First-principles data

## SrTiO₃ glass, reaction Ti-O + HF → Ti-F + H-O of one molecule with one Ti-O bond, at one 1.8 Å bond picked for a low transition state, with the attacked Ti bonded to 5 O, and the leaving O to 1 Ti and 3 Sr at angles of 100°, 100° and 106° to the bond, in the product
r2SCAN+rVV10 results
remark: a learned potential made the glass; other bonds change too; the molecule falls apart with no barrier; the attacked bond doesn't fully break
internuclear distance r between the attacked titanium and the leaving oxygen: 1.99 Å
d(Ti–F) between the attacked atom and the F from the molecule: 2.29 Å
separation between the incoming molecule's F and the transferred H: 3.19 Å
r(leaving O···transferred H): 0.97 Å